Al2BaO6Zr in R32 was studied in rigid-ion Morse (force field), where its lowest optical-branch frequency at the BZ center (negative for an imaginary mode) equals -228.5 cm⁻¹.
Within r2SCAN, Nb2Ru6Ta3Ti in P4mm is found to have a DOS near E_F (about ±0.4 eV) of 0.762 states/eV per atom, an isotropic shear modulus μ (Hill approximation) of 90.05 GPa, a Young's modulus (Voigt–Reuss–Hill average) of 240.6 GPa, a C11 of 407.3 GPa, a C12 of 142.2 GPa and a C13 of 187.9 GPa.
Within PBEsol+D3(BJ), C4H6N6O3 in C2/c (remark: doubtful) is found to have a hole effective mass (harmonic mean over directions) of 4.667 mₑ.
Within DSH, CO2 (carbon dioxide) in P4_2/mnm (under an applied pressure of 8 GPa) is found to have a k at 589 nm of 0.000 and a k at 193 nm of 0.000.
Within HSE12, Cd2Ga2Sn3 in P-1 is found to have a calculated band gap of 0.0 eV.
Within PET-OMAD-S (machine-learned potential), CdCu2GeTe4 in I-42m ((001)-plane biaxial strain: -1.2%) is found to have a strain energy per atom of 1.354 meV per atom and an average in-plane stress (tensile positive) of -0.651 GPa.
CrIr3 in Pm-3m (under uniaxial strain of +1.5% in the [111] direction) was studied in r2SCAN+SOC, where its DOS near E_F (about ±0.2 eV) equals 0.699 states/eV per atom, its maximum site-projected spin moment equals 2.511 μ_B and its magnitude of the largest atomic orbital magnetic moment equals 0.081 μ_B.
GaMnRh2 in I4/mmm (using the VRh2Ga cell parameters) was studied in TASK, where its DOS near E_F (about ±0.2 eV) equals 0.608 states/eV per atom, its mean Fermi velocity ⟨v_F⟩ equals 4.986 10⁵ m/s, its spin polarization P close to the Fermi level equals 26.12 % and its maximum site-projected spin moment equals 4.058 μ_B.
Mg3HgZn4Se8 in P3m1 (-3% biaxial strain in the (0001) plane) was studied in PBEsol, where its strain energy per atom equals 14.38 meV per atom and its average in-plane stress (tensile positive) equals -3.148 GPa.
Pb2SeSn2Te3 in Cmmm was studied in r2SCAN, where its volume per atom equals 32 Å^3/atom.
Within PBEsol, Ca2Rh in I4/mmm (remark: without LO-TO splitting) is found to have a top zone-centre optical mode of 224 cm⁻¹.
F3In2P3Sc2 in C2 (under uniaxial strain of -3% in the [010] direction) was studied in PBEsol, where its strain energy per atom equals 1.847 meV per atom, its axial stress under uniaxial loading (tensile positive) equals -0.891 GPa and its hole effective mass (harmonic mean over directions) equals 1.452 mₑ.
Al7Ti in Fm-3m ((001)-plane biaxial strain: -1%) was studied in LDA, where its volume per atom equals 15 Å^3/atom.
Within PET-OMAD-S (machine-learned potential), Hg3I3P in Pm is found to have a volume per atom of 35 Å^3/atom.
Within HSE06, HfNb2N in P4/nmm is found to have a formation enthalpy of -0.9 eV per atom.
Within r2SCAN, AgCo2Ru2 in I4mm is found to have a DOS near E_F (about ±0.2 eV) of 1.066 states/eV per atom, a spin polarization P close to the Fermi level of -17.21 % and a maximum site-projected spin moment of 1.965 μ_B.
Within PBEsol, AgAlS2 (silver aluminum disulfide) in P4_2/m is found to have a θ_D from the mean sound velocity of 150.9 K.
In3Ti5 in Cmmm was studied in PET-MAD-S 1.6 (machine-learned potential), where its volume per atom equals 19 Å^3/atom.
Ag5K7O16Sb4 in P2 was studied in HSE06 (remark: doubtful: it includes the strain energy of another functional's geometry), where its formation enthalpy equals -1.2 eV per atom.
CoOsV6 in Pm-3 was studied in r2SCAN, where its mass density equals 8.876 g cm⁻³, its mean nearest-neighbour distance equals 2.397 Å, its length of lattice vector a equals 4.700 Å and its average nearest-neighbor distance at the 12-coordinate Os site equals 2.634 Å.
RbCuMnTe2 in I-4m2 (-1.2% uniaxial strain along [001]) was studied in mBJ, where its net spin moment equals 1.0 Bohr magnetons per atom.
AuSr2Zn in P2_1/m ((001)-plane biaxial strain: -0.75%) was studied in r2SCAN, where its length of lattice vector a equals 6.249 Å, its cell parameter along the b axis equals 4.487 Å, its lattice parameter c equals 9.067 Å, its mass density equals 6.020 g cm⁻³, its mean nearest-neighbour distance equals 2.984 Å and its minimum distance from Zn to its nearest neighbors equals 2.664 Å.
Co4NiRu in C2/m (using the RuIrCo4 cell parameters) was studied in HSE03, where its net spin moment equals 1.8 Bohr magnetons per atom.
Ca2O6RuSc in C2/m (using the Sr2ScRuO6 cell parameters) was studied in PBEsol (remark: doubtful: differences from other cells or methods may come from unequal k-meshes, smearings or other settings), where its maximum site-projected spin moment equals 1.486 μ_B.